Q: What does r²SCAN+rVV10 give for OH/H₂O-terminated AlN(0001) (3:1, one ligand on every top Al) after HF adsorption at 6.0 nm⁻² (lateral cell area of 1.00 nm²) (remark: a rebuilt layer, which a real surface needn't reach; from a provisional projection; the polar slab has an unscreened field; the starting surface has a lower form)?
A: The mean ICOHP for F-Al pairs where the added F binds to 1 Al is -7.26 eV and the mean ICOBI per F–Al bond, added F with 1 Al neighbors is 0.56.

Task: estimate the r²SCAN+rVV10 result for a rearranged form of fluorinated α-Al2O3(1-102), with terminal F and bridging F, after replacing 0.8 O per nm² by 2 F each (lateral cell area of 1.22 nm²) (remark: a rebuilt layer, which a real surface needn't reach; from a provisional projection).
Answer: mean ICOHP for F-Al pairs where the added F binds to 2 Al -5.25 eV and mean ICOBI per F–Al bond, added F with 2 Al neighbors 0.37